DFT results

PBEsol ΔSCF on r²SCAN geometries run on wurtzite AlN (space group P63mc), O on N's site next to Zn on Al's site, charge 0, atom: Zn with 3 N at 1.96 to 1.98 Å and 1 O at 2.25 Å, part of the defect (remark: such values missed their lab check, which had only other elements) finished: Zn 2p core-level shift with respect to Zn_Al in the -1 charge state = 1.06 eV
r²SCAN ΔSCF run on bixbyite In2O3 (space group Ia-3), Zn on In's site next to Zn on In's site, charge 0, on the In site with 6 O at 2.13 to 2.23 Å, atom: Zn with 6 O at 2.02 to 2.33 Å, part of the defect (remark: such values missed their lab check, which had only other elements) finished: Zn 2p core-level shift with respect to Zn_In in the -1 charge state = 0.51 eV, initial-state term of ΔEB(Zn 2p) (reference: Zn on the In site, defect charge -1) = 0.53 eV, final-state relaxation contribution to the Zn 2p BE shift (reference: Zn on the In sublattice at charge -1) = -0.02 eV
LAK ΔSCF on r²SCAN geometries run on amorphous Ga-Zn mixed oxide with a molar Ga-to-Zn ratio of 1:2, Zn atom (neighbours O at 1.92, 1.97, 1.97 and 2.12 Å; nearest metal Ga at 2.79 Å), undefected host, quenched structure no. 6 (remark: not checked against measurements; a learned potential made the glass) finished: zinc 2p core-level binding energy minus its mean value in the film without defects = -0.09 eV
r²SCAN ΔSCF run on amorphous Ga-Zn mixed oxide with a molar Ga-to-Zn ratio of 1:5, Zn atom (neighbours O at 1.93, 1.96, 1.99 and 2.00 Å; nearest metal Zn at 2.93 Å), undefected host, quenched structure no. 4 (remark: not checked against measurements; a learned potential made the glass) finished: zinc 2p core-level binding energy minus its mean value in the film without defects = -0.04 eV